{"formula": "chlorine substituting for oxygen in amorphous indium gallium zinc oxide (In:Ga:Zn = 3:2:1)", "case": "at the oxygen site bound to gallium at 1.88 and 1.89 Å and to indium at 2.25 and 2.29 Å prior to defect formation", "xc": "HSE06 (relaxed in HSE06)", "remark": "a learned potential made the glass; not checked against measurements; one site in one model; includes a lasting rearrangement of the glass", "incorporation energy of ½Cl₂ into the O vacancy (initial charge 0, final charge +1, Fermi energy at the CBM, negative if exothermic) [eV]": -1.57, "incorporation energy of ½Cl₂ into the O vacancy (initial charge +2, final charge +1, Fermi energy at the CBM, negative if exothermic) [eV]": -2.04}